Formula	Symmetry	Case	Method	Remark	Result
Lu₄Ca₃O₉	R3, rhombohedral	-	hybrid DFT (HSE06)	-	theoretical widest DOS gap near the Fermi level E_F 5.379 eV; theoretical ε(lowest unoccupied) − ε(highest occupied) 5.379 eV
In6N2P3Sb	Pm	Te substituting for P (site 2 of 3), 1 in 6	r2SCAN+SOC	-	substitutional energy 0.35 eV
BiY₂O₂	I4/mmm, tetragonal	Se substituting for O (Se_O), on 1 of 10 sublattice sites	hybrid DFT (HSE06)	doubtful: it includes the strain energy of another functional's geometry	substitutional energy 5.81 eV
Ni₄PtMo	F4̄3m, cubic	Zn substituting for Ni (Zn_Ni), on 1 of 16 sublattice sites	hybrid DFT (HSE06)	-	substitutional energy -0.59 eV
CdCa₂Sb₂	Pnma, orthorhombic	(001) facet, slab thickness = 8.7 Å	DFT (r2SCAN)	-	surface energy 0.62 J/m^2
Co₈WNbTa₂	P3m1, trigonal	neutral Nb on the Ta site (Nb_Ta) (next to 12 Co, 3 Ta and 1 W), 36-atom supercell	DFT-PBEsol	-	density of states within about 0.4 eV of the Fermi energy 1.473 states/eV per atom; M_tot per cell 0.001 μB; highest spin moment of any atom 0.000 μB
Nb₂Ta₂Ti₃N₇	Cm, monoclinic	neutral vacancy on the Ti sublattice (V_Ti) (site 1 of 3), 42-atom supercell	hybrid DFT (HSE06)	-	density of states within about 0.4 eV of the Fermi energy 0.341 states/eV per atom
BiLa₆Se₅	C2/m, monoclinic	S substituting for Se (S_Se) (site 1 of 3), on 1 of 15 sublattice sites	DFT-PBEsol	-	density of states within about 0.4 eV of the Fermi energy 0.570 states/eV per atom
La3Pt3Ni	Imm2	(100) surface, 4.0 Å film	hybrid DFT (HSE06)	doubtful: it includes the strain energy of another functional's geometry	surface energy 1.02 J/m^2
UNa₂TeO₇	Ama2, orthorhombic	Pb substituting for Na (Pb_Na) (8-fold site), on 1 of 8 sublattice sites	PET-OMat-S (machine-learned potential)	-	substitutional energy 1.05 eV
SnSrLi₂Se₄	I4̄2m, tetragonal	-	DFT-PBEsol	-	V/N 24.7 Å3/atom
Bi₃Pt₂Mg₈	Cmmm, orthorhombic	-	PET-OMat-S (machine-learned potential)	-	Hill-averaged shear modulus G_H 18.62 GPa; isotropic Young's modulus in the Voigt–Reuss–Hill (VRH) scheme 49.26 GPa; Poisson's ratio (Voigt–Reuss–Hill average) 0.323; polycrystalline longitudinal sound velocity 3.349 km s⁻¹; S-wave velocity of the polycrystalline material 1.713 km s⁻¹; Debye temperature Θ_D from the average sound velocity 197.0 K
VNb₂HfC₄	I4/mmm, tetragonal	-	r2SCAN+SOC	-	density of states within about 0.2 eV of the Fermi energy 0.378 states/eV per atom
Al₄GaAg₃La₂	P4̄m2, tetragonal	Ge substituting for Ga (Ge_Ga), on 1 of 4 sublattice sites	r2SCAN+SOC	-	density of states within about 0.4 eV of the Fermi energy 0.421 states/eV per atom
InRu₃Nb₂	P4/mmm, tetragonal	(110) facet, slab thickness = 4.5 Å	BEEF-vdW	-	density of states within about 0.2 eV of the Fermi energy 0.847 states/eV per atom
Sn₂CuNi	Pmma, orthorhombic	neutral vacancy on the Ni sublattice (V_Ni), relative to the pure elements, supercell of 32 atoms	DFT (r2SCAN)	-	E_form 0.34 eV